Within r²SCAN+rVV10, Ce3CuSi2 (space group Pnma) is found to have a ρ_calc of 6.92 g/cm^3, a formation energy ΔE_cp relative to the most competing phases of 20 meV atom⁻¹, a cohesive energy of the solid of 5.03 eV/atom and a DOS at the Fermi level of 1.15 per eV per atom. Copper dissolved at low concentration in CoGa2 (space group P4/mmm, #123) was studied in DFT (r2SCAN), where its ΔH_sol(Cu on Ga site) equals 0.08 eV, its heat of solution of copper on the gallium sublattice at the solubility limit equals 0.20 eV, its relaxation volume of Cu on the Ga site equals -2.1 Å3 and its E_b(Cu_Ga–vacancy) equals -0.13 eV. Within DFT (r2SCAN), the (20-21) surface of alpha-Ti (space group P63/mmc) is found to have an electron work function of 3.89 eV. In experiments on Ti (P63/mmc), the work function is 4.33 eV (clean surface in vacuum). Within a fit to the RPA's screening (on r²SCAN's bands), Ag3AsSe3 (space group R3c) is found to have a screening parameter μ of 1.26 Å⁻¹.